First-principles data

1. CuAl2Sn2P5 (space group C2): r²SCAN+rVV10 net magnetization 0.0 Bohr magnetons per atom